Relaxed structures from a DFT study of these cases:
- an N vacancy with added 2 H near the interface of Si3N4 on Si(001)
- an N vacancy near the interface of Si3N4 on Si(001)

They can include metastable forms and reference structures, such as a clean host or a free molecule. Learned potentials proposed many of the starting structures, and made any amorphous part.

A periodic cell (H20N71Si163, net moment 1 μB), relaxed in r2SCAN:
254
Lattice="11.5491 0 0 0 11.5491 0 0.5542 0.4135 28.1478" pbc="T T T"
N 6.857 3.538 0.024
N 11.396 5.046 0.114
Si 6.562 8.947 0.054
N 6.531 10.635 0.09
H 0.161 5.973 0.372
N 4.141 0.21 0.543
N 4.044 3.893 0.467
Si 9.695 0.47 0.78
Si 9.915 4.578 1.002
Si 9.724 8.486 0.966
Si 2.481 3.45 1.16
Si 5.644 3.789 1.226
Si 2.533 11.516 1.221
Si 2.812 7.722 1.32
Si 5.63 11.413 1.393
Si 5.205 7.826 1.543
Si 9.955 2.375 2.215
Si 2.132 5.662 2.349
Si 9.77 6.413 2.384
Si 5.883 5.805 2.512
Si 9.634 10.221 2.475
Si 5.986 1.906 2.577
Si 2.155 9.636 2.563
Si 2.256 1.791 2.705
Si 5.712 9.679 2.916
Si 8.028 2.159 3.724
Si 0.187 6.056 3.704
Si 0.19 2.143 3.785
Si 7.871 6.056 3.773
Si 0.098 9.884 3.765
Si 3.967 5.773 3.894
Si 7.822 9.853 3.94
Si 4.137 1.926 4.052
Si 3.835 9.733 4.208
Si 0.179 4.105 5.109
Si 7.926 4.079 5.115
Si 0.167 7.927 5.145
Si 0.16 0.221 5.196
Si 7.89 0.268 5.224
Si 7.847 7.894 5.24
Si 4.042 3.923 5.302
Si 3.943 7.704 5.321
Si 4 0.117 5.489
Si 9.825 4.056 6.515
Si 9.803 0.175 6.6
Si 2.058 4.027 6.566
Si 6.016 4.032 6.56
Si 2.017 7.846 6.62
Si 5.925 7.842 6.601
Si 9.805 7.86 6.551
Si 2.009 0.197 6.688
Si 6.007 0.184 6.682
Si 9.81 2.147 7.912
Si 9.808 5.948 7.932
Si 9.798 9.768 7.948
Si 2.04 2.148 7.986
Si 5.975 2.146 7.976
Si 2.051 5.928 7.963
Si 5.963 5.932 7.958
Si 2.06 9.767 7.979
Si 5.964 9.758 7.975
Si 7.91 2.148 9.312
Si 11.684 2.145 9.347
Si 4.009 2.151 9.296
Si 7.885 5.948 9.311
Si 11.704 5.93 9.338
Si 4.007 5.953 9.29
Si 7.877 9.738 9.338
Si 4.012 9.772 9.31
Si 11.705 9.745 9.352
Si 4.014 0.184 10.6
Si 7.888 0.182 10.601
Si 11.709 0.173 10.631
Si 4.001 4.064 10.685
Si 7.881 4.063 10.712
Si 11.711 4.055 10.741
Si 4.01 7.843 10.703
Si 7.866 7.819 10.741
Si 11.718 7.817 10.745
Si 5.95 0.219 11.921
Si 2.099 0.204 11.958
Si 5.922 4.08 12.041
Si 9.79 11.673 11.971
Si 2.107 4.077 12.092
Si 9.794 4.067 12.093
Si 2.108 7.828 12.117
Si 5.915 7.824 12.102
Si 9.79 7.782 12.108
Si 5.88 2.122 13.312
Si 9.79 2.057 13.278
Si 2.08 9.853 13.326
Si 5.985 9.866 13.277
Si 2.133 2.103 13.354
Si 9.798 9.758 13.355
Si 2.132 5.929 13.594
Si 5.882 5.905 13.557
Si 9.799 5.916 13.592
Si 7.84 2.007 14.552
Si 11.714 2.034 14.601
Si 4.053 10.014 14.57
Si 7.869 9.733 14.684
Si 11.719 9.792 14.713
Si 4.018 2.192 14.781
Si 7.807 5.834 14.926
Si 11.758 5.931 14.989
Si 4.02 5.913 15.106
Si 4.155 8.197 15.955
Si 7.851 11.701 15.95
Si 11.645 11.735 16.029
Si 4.027 0.283 16.112
Si 7.823 3.736 16.096
Si 11.678 3.802 16.108
Si 7.787 7.856 16.151
Si 11.865 7.991 16.237
Si 3.977 3.796 16.562
H 9.623 9.808 17.158
Si 9.691 0.698 17.299
Si 9.754 3.155 17.291
Si 9.765 8.315 17.286
Si 2.016 0.263 17.374
Si 2.404 8.67 17.372
Si 6.02 11.658 17.4
Si 5.922 8.487 17.47
Si 6.121 3.175 17.651
Si 1.787 3.354 17.716
N 6.054 10.088 18.204
N 2.196 10.277 18.254
N 6.257 1.506 18.474
N 1.641 1.654 18.512
N 2.792 7.436 18.558
N 5.671 7.307 18.734
H 6.369 6.567 18.755
N 9.731 3.977 18.901
N 1.272 4.551 18.942
H 11.59 7.274 18.898
H 6.791 10.062 18.918
N 6.542 4.258 18.993
N 3.959 5.046 19.442
Si 4.192 6.778 19.398
N 11.195 9.918 19.427
Si 9.968 11.172 19.404
Si 1.367 7.383 19.533
Si 9.881 8.711 19.587
Si 8.139 4.04 19.695
Si 11.266 4.27 19.749
Si 1.309 10.133 19.715
Si 0.777 1.456 20.021
N 8.82 10.075 20.127
Si 6.364 1.607 20.231
Si 5.242 4.156 20.232
N 10.731 0.823 20.331
Si 2.403 4.942 20.256
H 10.112 1.566 20.65
N 1.698 8.78 20.557
N 4.935 2.519 20.732
N 7.707 2.618 20.668
N 0.465 2.968 20.689
N 1.697 6.382 20.82
H 4.093 9.777 20.884
N 1.633 11.559 20.913
N 9.361 7.752 20.961
H 6.266 8.512 21.012
N 8.325 5.048 21.102
N 4.167 7.135 21.173
N 10.895 5.094 21.251
N 6.066 0.408 21.468
Si 2.605 7.728 21.535
H 0.849 11.336 21.541
H 6.504 5.597 21.564
Si 8.446 9.186 21.584
N 5.714 4.97 21.684
Si 9.551 6.15 21.671
N 6.742 9.067 21.721
N 3.028 4.485 21.817
N 4.128 10.057 21.862
Si 8.21 3.588 22.021
Si 4.786 1.476 22.136
Si 11.154 3.545 22.051
Si 4.282 5.705 22.224
Si 5.82 10.409 22.246
H 2.638 2.041 22.27
Si 3.067 11.36 22.285
N 9.716 2.774 22.37
H 11.599 8.748 22.487
H 10.949 11.825 22.798
Si 2.343 3.348 22.859
N 11.323 7.962 23.062
N 2.427 8.068 23.123
N 9.017 9.54 23.221
N 0.688 3.236 23.279
N 9.276 6.417 23.41
N 7.945 3.807 23.735
N 8.21 0.927 23.838
N 5.318 1.907 23.771
Si 9.832 8.074 23.839
N 2.235 10.86 23.791
N 10.928 11.558 23.782
Si 9.06 2.417 23.916
N 4.222 5.949 23.931
Si 1.117 7.436 23.946
N 6.091 10.732 23.961
N 1.362 5.802 24.154
Si 9.25 11.079 24.169
H 4.465 7.867 24.251
Si 2.721 9.218 24.339
Si 6.559 0.816 24.403
N 3.046 3.548 24.373
Si 8.379 5.334 24.489
H 0.603 5.294 24.605
N 4.335 8.759 24.72
Si 0.857 11.563 24.732
Si 2.838 5.229 24.794
Si 11.923 2.772 24.871
N 7.033 6.305 24.884
Si 4.427 2.767 25.03
Si 5.501 5.615 25.025
N 10.226 2.513 25.093
N 1.429 8.454 25.327
Si 5.587 9.725 25.287
N 1.301 1.518 25.487
N 10.112 8.393 25.555
N 5.225 4.099 25.758
N 8.819 10.827 25.838
N 11.904 4.08 25.962
N 9.098 4.905 26.017
N 6.558 0.981 26.14
N 11.914 10.732 26.094
Si 11.676 9.057 26.25
N 3.905 1.723 26.293
Si 10.258 3.722 26.283
N 6.987 8.827 26.276
Si 8.825 9.218 26.355
N 2.817 5.326 26.52
Si 6.765 7.065 26.454
N 4.73 10.572 26.468
N 5.204 6.469 26.583
Si 2.297 1.73 26.932
Si 5.019 0.619 26.973
H 4.045 10.017 26.967
Si 7.987 11.931 27.007
Si 4.451 5.014 27.079
Si 1.403 4.576 27.194
H 10.17 3.244 27.655
Si 8.582 5.097 27.699
N 7.791 6.595 27.698
Si 11.983 11.103 27.789
N 9.009 1.324 27.88
N 2.054 3.176 27.943
H 2.984 8.316 28.036
N 11.594 9.286 28
N 2.023 11.891 27.97
H 7.75 2.983 28.109
H 8.386 7.325 28.079
N 8.845 9.01 28.062

A periodic cell (H20N71Si163, net moment 1 μB), relaxed in r2SCAN:
254
Lattice="11.5491 0 0 0 11.5491 0 0.5542 0.4135 28.1478" pbc="T T T"
N 6.868 3.534 0.026
N 11.411 5.032 0.109
Si 6.572 8.939 0.063
N 6.566 10.625 0.156
H 0.096 6.005 0.267
N 4.043 3.921 0.475
N 4.149 0.2 0.6
Si 9.72 0.456 0.812
Si 9.937 4.554 1.003
Si 9.724 8.464 0.983
Si 2.483 3.457 1.159
Si 5.65 3.793 1.217
Si 2.816 7.722 1.334
Si 2.536 11.512 1.259
Si 5.643 11.402 1.435
Si 5.211 7.828 1.559
Si 9.977 2.367 2.231
Si 2.128 5.662 2.35
Si 9.776 6.391 2.39
Si 5.886 5.802 2.514
Si 9.633 10.203 2.493
Si 5.997 1.912 2.58
Si 2.158 9.629 2.589
Si 2.267 1.804 2.719
Si 5.714 9.668 2.948
Si 8.039 2.161 3.728
Si 0.189 6.058 3.71
Si 0.203 2.148 3.802
Si 7.874 6.051 3.776
Si 0.097 9.882 3.778
Si 3.967 5.771 3.893
Si 7.825 9.848 3.961
Si 4.151 1.931 4.06
Si 3.835 9.733 4.231
Si 0.183 4.112 5.116
Si 7.928 4.079 5.117
Si 0.165 0.224 5.201
Si 7.893 0.271 5.229
Si 0.168 7.926 5.15
Si 7.852 7.886 5.245
Si 4.046 3.928 5.304
Si 3.948 7.698 5.324
Si 4.005 0.124 5.498
Si 9.825 4.062 6.516
Si 9.807 0.182 6.603
Si 2.063 4.034 6.565
Si 6.019 4.035 6.56
Si 2.021 7.85 6.618
Si 5.929 7.842 6.601
Si 9.807 7.861 6.555
Si 2.013 0.206 6.691
Si 6.012 0.19 6.686
Si 9.809 2.156 7.914
Si 9.809 5.952 7.933
Si 9.803 9.772 7.95
Si 2.036 2.158 7.985
Si 5.975 2.152 7.979
Si 2.053 5.935 7.958
Si 5.966 5.936 7.957
Si 2.067 9.772 7.974
Si 5.971 9.76 7.973
Si 4.006 2.162 9.291
Si 7.907 2.158 9.313
Si 11.682 2.158 9.344
Si 11.707 5.936 9.329
Si 4.006 5.963 9.281
Si 7.885 5.955 9.308
Si 7.883 9.746 9.338
Si 4.018 9.782 9.302
Si 11.714 9.752 9.346
Si 4.015 0.193 10.588
Si 7.889 0.192 10.597
Si 11.711 0.183 10.616
Si 3.995 4.078 10.674
Si 7.878 4.075 10.709
Si 11.711 4.069 10.733
Si 7.871 7.825 10.733
Si 11.722 7.822 10.732
Si 4.012 7.854 10.691
Si 2.099 0.213 11.944
Si 5.948 0.233 11.914
Si 5.912 4.096 12.033
Si 9.797 11.682 11.958
Si 2.105 4.09 12.084
Si 9.796 4.083 12.082
Si 2.111 7.838 12.104
Si 5.915 7.837 12.089
Si 9.798 7.792 12.096
Si 2.139 2.113 13.335
Si 5.881 2.138 13.301
Si 9.808 2.072 13.255
Si 9.798 9.766 13.339
Si 2.06 9.86 13.309
Si 5.975 9.879 13.264
Si 5.88 5.924 13.547
Si 2.134 5.943 13.585
Si 9.803 5.931 13.582
Si 7.855 2.034 14.512
Si 4.033 10.021 14.539
Si 11.728 2.037 14.584
Si 7.867 9.744 14.658
Si 11.703 9.795 14.706
Si 4.017 2.211 14.768
Si 7.812 5.861 14.902
Si 11.763 5.94 14.976
Si 4.018 5.94 15.093
Si 7.861 11.726 15.896
Si 4.116 8.23 15.953
Si 11.631 11.744 16.015
Si 3.987 0.283 16.075
Si 7.876 3.761 16.054
Si 11.726 3.807 16.083
Si 7.776 7.877 16.132
Si 11.838 7.993 16.235
Si 3.982 3.833 16.544
H 9.607 9.797 17.134
Si 9.675 0.698 17.287
Si 9.807 3.185 17.269
Si 9.742 8.308 17.302
Si 6.003 11.696 17.3
Si 1.987 0.263 17.384
Si 5.907 8.54 17.439
Si 2.359 8.701 17.378
Si 6.155 3.262 17.587
Si 1.808 3.332 17.732
N 6.06 10.15 18.14
N 2.116 10.271 18.239
N 6.221 1.562 18.341
N 1.638 1.662 18.475
N 2.771 7.471 18.547
N 5.662 7.394 18.721
N 9.832 4.072 18.83
H 6.379 6.675 18.777
N 6.639 4.356 18.911
N 1.339 4.544 18.946
H 11.587 7.244 18.893
H 6.801 10.124 18.852
N 4.014 5.131 19.413
Si 4.187 6.867 19.396
N 11.148 9.881 19.43
Si 9.941 11.146 19.391
Si 1.354 7.395 19.539
Si 8.243 4.059 19.618
Si 9.832 8.698 19.615
Si 11.33 4.271 19.762
Si 1.26 10.179 19.774
Si 0.798 1.383 20.049
Si 6.474 1.657 20.058
N 8.769 10.066 20.117
N 10.697 0.856 20.209
Si 5.362 4.313 20.15
Si 2.468 4.96 20.245
H 10.058 1.628 20.375
N 7.929 2.544 20.386
N 5.124 2.671 20.649
N 1.661 8.784 20.561
N 0.483 2.933 20.655
N 1.722 6.381 20.808
H 4.076 10.234 20.848
N 1.64 11.559 20.799
N 9.282 7.736 20.979
N 8.354 4.972 21.094
H 6.121 8.651 21.085
N 4.163 7.223 21.168
N 10.915 5.054 21.279
N 6.193 0.586 21.491
Si 2.582 7.751 21.534
N 5.756 5.109 21.636
H 6.591 5.682 21.621
Si 8.363 9.214 21.595
Si 9.543 6.112 21.685
N 6.644 9.231 21.738
N 3.094 4.506 21.805
N 4.068 10.392 21.857
Si 8.219 3.463 21.96
Si 11.184 3.456 22.039
Si 5.547 2.047 22.206
Si 4.308 5.774 22.208
Si 2.673 11.357 22.243
Si 5.764 10.61 22.286
N 9.739 2.671 22.361
H 6.789 2.897 22.396
H 2.991 1.267 22.505
H 11.624 8.814 22.517
Si 2.48 3.248 22.793
H 11.017 11.595 22.813
N 11.327 8.01 23.058
N 2.434 8.063 23.132
N 0.788 3.112 23.221
N 8.978 9.561 23.227
N 9.294 6.449 23.418
N 8.113 3.866 23.756
Si 9.829 8.106 23.821
N 2.105 10.773 23.83
N 10.899 11.53 23.824
N 8.208 0.972 23.929
N 5.339 1.917 23.899
Si 9.117 2.444 23.939
N 4.255 5.954 23.927
Si 1.106 7.426 23.934
N 6.082 10.799 24.021
N 1.373 5.789 24.095
Si 9.23 11.097 24.195
H 4.463 7.895 24.269
N 3.069 3.542 24.371
Si 2.685 9.202 24.367
Si 6.591 0.834 24.533
H 0.618 5.26 24.522
Si 8.451 5.354 24.514
N 4.32 8.791 24.728
Si 12.001 2.751 24.841
Si 2.845 5.225 24.758
Si 0.812 11.527 24.779
N 7.073 6.295 24.924
Si 5.526 5.628 25.035
N 10.301 2.513 25.097
Si 4.417 2.79 25.102
Si 5.571 9.75 25.305
N 1.415 8.396 25.355
N 1.313 1.48 25.523
N 10.102 8.4 25.556
N 5.234 4.122 25.793
N 11.975 4.084 25.914
N 8.811 10.836 25.875
N 9.176 4.931 26.056
N 11.904 10.701 26.153
N 6.567 0.999 26.25
Si 10.337 3.734 26.27
N 6.99 8.833 26.306
Si 11.67 9.023 26.272
N 3.911 1.734 26.357
Si 8.828 9.221 26.366
N 2.828 5.34 26.5
Si 6.786 7.065 26.474
N 4.744 10.574 26.525
N 5.213 6.501 26.591
Si 5.018 0.623 27.033
Si 2.289 1.714 26.962
H 4.043 10.021 27.001
Si 4.453 5.053 27.083
Si 8.009 11.928 27.069
Si 1.428 4.581 27.174
H 10.292 3.261 27.653
Si 8.606 5.089 27.71
N 7.799 6.583 27.732
Si 11.995 11.065 27.833
N 9.037 1.333 27.923
N 2.053 3.183 27.956
N 11.609 9.239 28.039
N 2.028 11.88 28.013
H 7.762 2.98 28.118
H 8.4 7.314 28.101
H 2.991 8.323 28.051
N 8.854 8.998 28.077

A periodic cell (H20N71Si163, charge -1), relaxed in r2SCAN:
254
Lattice="11.5491 0 0 0 11.5491 0 0.5542 0.4135 28.1478" pbc="T T T"
N 6.884 3.518 0.032
Si 6.566 8.938 0.021
N 11.421 5.011 0.099
N 6.561 10.626 0.114
H 0.11 5.984 0.252
N 4.049 3.932 0.475
N 4.16 0.202 0.567
Si 9.715 0.442 0.78
Si 9.935 4.542 0.967
Si 9.717 8.459 0.969
Si 2.492 3.44 1.137
Si 5.655 3.789 1.207
Si 2.55 11.505 1.222
Si 2.818 7.711 1.319
Si 5.65 11.399 1.399
Si 5.216 7.824 1.531
Si 9.971 2.354 2.204
Si 2.127 5.649 2.334
Si 9.769 6.376 2.366
Si 5.89 5.801 2.499
Si 9.631 10.198 2.479
Si 5.995 1.904 2.567
Si 2.164 9.626 2.566
Si 2.27 1.789 2.697
Si 5.719 9.666 2.92
Si 8.038 2.153 3.714
Si 0.185 6.048 3.691
Si 0.202 2.138 3.778
Si 7.875 6.044 3.764
Si 0.1 9.875 3.76
Si 3.968 5.766 3.877
Si 7.824 9.841 3.947
Si 4.148 1.922 4.046
Si 3.841 9.728 4.209
Si 0.18 4.102 5.099
Si 7.926 4.072 5.106
Si 0.166 7.919 5.134
Si 0.164 0.216 5.186
Si 7.891 0.264 5.218
Si 7.851 7.88 5.235
Si 4.045 3.921 5.291
Si 3.948 7.695 5.309
Si 4.003 0.115 5.485
Si 9.825 4.056 6.506
Si 9.808 7.857 6.546
Si 9.807 0.175 6.592
Si 2.06 4.028 6.553
Si 6.016 4.028 6.551
Si 2.019 7.843 6.605
Si 5.927 7.836 6.592
Si 2.011 0.199 6.681
Si 6.009 0.182 6.677
Si 9.807 2.149 7.906
Si 5.962 5.929 7.95
Si 9.808 5.947 7.927
Si 9.801 9.766 7.945
Si 5.971 2.145 7.971
Si 2.034 2.152 7.977
Si 2.049 5.929 7.952
Si 2.062 9.765 7.969
Si 5.967 9.754 7.968
Si 4.002 2.157 9.287
Si 7.904 2.151 9.305
Si 11.68 2.152 9.34
Si 11.705 5.933 9.33
Si 4.003 5.957 9.278
Si 7.881 5.95 9.302
Si 7.878 9.741 9.333
Si 11.71 9.746 9.346
Si 4.013 9.776 9.3
Si 4.009 0.189 10.588
Si 7.884 0.188 10.593
Si 11.707 0.179 10.618
Si 3.992 4.072 10.674
Si 7.873 4.069 10.702
Si 11.707 4.062 10.735
Si 4.008 7.848 10.693
Si 7.864 7.821 10.731
Si 11.717 7.819 10.741
Si 2.094 0.213 11.95
Si 5.943 0.23 11.914
Si 5.91 4.089 12.033
Si 9.789 11.68 11.959
Si 2.103 4.085 12.088
Si 9.786 4.076 12.081
Si 2.11 7.835 12.114
Si 5.911 7.833 12.094
Si 9.785 7.788 12.102
Si 2.135 2.111 13.348
Si 5.875 2.134 13.306
Si 9.792 2.067 13.26
Si 9.784 9.767 13.345
Si 2.064 9.863 13.319
Si 5.971 9.878 13.268
Si 2.13 5.935 13.594
Si 5.875 5.916 13.552
Si 9.788 5.921 13.585
Si 7.842 2.025 14.529
Si 11.712 2.042 14.586
Si 4.038 10.032 14.558
Si 7.854 9.75 14.675
Si 11.696 9.791 14.701
Si 4.017 2.211 14.782
Si 7.801 5.847 14.92
Si 11.747 5.931 14.976
Si 4.019 5.928 15.104
Si 4.125 8.223 15.947
Si 7.841 11.729 15.931
Si 11.626 11.742 16.004
Si 4.011 0.295 16.107
Si 7.846 3.742 16.082
Si 11.699 3.806 16.098
Si 7.774 7.874 16.14
Si 11.829 7.986 16.226
Si 3.983 3.82 16.575
H 9.604 9.802 17.109
Si 9.68 0.69 17.29
Si 9.778 3.159 17.286
Si 9.74 8.318 17.307
Si 1.984 0.265 17.366
Si 5.905 8.536 17.45
Si 2.357 8.686 17.353
Si 6.014 11.713 17.395
Si 6.149 3.213 17.655
Si 1.795 3.337 17.733
N 6.056 10.136 18.168
N 2.11 10.254 18.185
N 1.615 1.663 18.449
N 6.25 1.555 18.462
N 2.762 7.48 18.536
N 5.653 7.38 18.714
H 6.353 6.642 18.752
N 9.778 3.98 18.879
N 6.62 4.34 18.94
N 1.318 4.556 18.932
H 11.585 7.263 18.883
H 6.752 10.099 18.922
N 3.99 5.14 19.399
Si 4.171 6.866 19.396
N 11.153 9.908 19.412
Si 9.946 11.171 19.414
Si 1.349 7.407 19.541
Si 9.843 8.73 19.619
Si 8.188 4.055 19.679
Si 1.283 10.186 19.738
Si 11.32 4.245 19.754
Si 0.814 1.371 20.052
N 8.774 10.089 20.128
Si 5.311 4.308 20.179
N 10.7 0.864 20.253
Si 6.321 1.686 20.254
Si 2.45 4.97 20.261
H 10.092 1.634 20.512
N 7.751 2.625 20.638
N 0.521 2.933 20.646
N 1.648 8.794 20.553
N 4.994 2.71 20.655
N 1.694 11.555 20.717
N 1.722 6.404 20.804
H 3.922 9.998 20.852
N 9.298 7.763 20.974
H 6.122 8.642 21.043
N 8.389 5.042 21.085
N 4.164 7.218 21.161
N 10.954 5.076 21.251
N 5.873 0.577 21.5
Si 2.597 7.785 21.538
N 5.767 5.12 21.638
H 6.546 5.763 21.562
Si 8.338 9.223 21.592
Si 9.597 6.146 21.666
N 6.615 9.243 21.703
N 3.077 4.532 21.816
N 3.918 10.19 21.852
Si 11.288 3.504 22.048
Si 8.3 3.577 21.991
Si 4.676 1.875 22.203
Si 4.295 5.764 22.205
Si 5.613 10.567 22.239
N 9.806 2.773 22.349
Si 2.602 11.358 22.311
H 11.619 8.78 22.524
H 1.956 1.143 22.7
H 3.834 0.664 22.772
Si 2.655 3.136 22.779
H 11.042 11.573 22.794
N 11.313 7.972 23.056
N 0.889 3.146 23.204
N 2.422 7.996 23.151
N 8.961 9.527 23.228
N 9.296 6.409 23.406
N 8.017 3.793 23.703
N 8.227 0.927 23.84
N 5.44 2.058 23.834
Si 9.817 8.075 23.823
N 10.91 11.495 23.803
Si 9.132 2.391 23.875
N 4.247 5.94 23.928
Si 1.087 7.378 23.941
N 2.105 10.668 23.892
N 6.006 10.813 23.97
N 1.348 5.75 24.107
Si 9.24 11.068 24.165
H 4.486 7.857 24.276
Si 6.568 0.87 24.402
N 3.091 3.527 24.406
Si 2.685 9.124 24.391
H 0.604 5.216 24.539
Si 8.412 5.309 24.47
Si 2.834 5.196 24.744
N 4.327 8.745 24.744
Si 0.496 2.741 24.794
Si 0.829 11.489 24.764
N 7.065 6.282 24.894
N 10.322 2.495 25.027
Si 5.514 5.625 25.029
Si 4.486 2.802 25.084
Si 5.554 9.762 25.266
N 1.401 8.328 25.377
N 1.315 1.452 25.505
N 10.095 8.374 25.554
N 5.262 4.135 25.823
N 8.824 10.826 25.846
N 11.972 4.043 25.916
N 9.142 4.859 26
N 11.889 10.675 26.144
N 6.582 0.977 26.165
Si 10.332 3.683 26.225
N 3.939 1.724 26.324
N 7.002 8.83 26.284
Si 11.669 8.994 26.269
Si 8.831 9.216 26.348
Si 6.793 7.064 26.445
N 2.827 5.341 26.497
N 4.755 10.558 26.519
N 5.218 6.514 26.588
Si 2.314 1.698 26.919
Si 5.045 0.615 26.985
H 4.055 10.01 27
Si 8.003 11.923 27.009
Si 4.453 5.066 27.079
Si 1.435 4.56 27.158
H 10.253 3.225 27.611
Si 8.609 5.062 27.663
N 7.823 6.567 27.686
Si 12.001 11.051 27.812
N 9.031 1.311 27.892
N 2.073 3.163 27.937
H 2.988 8.31 28.039
N 11.611 9.224 28.04
N 2.037 11.868 27.986
H 7.769 2.961 28.119
H 8.418 7.295 28.069
N 8.851 8.996 28.063
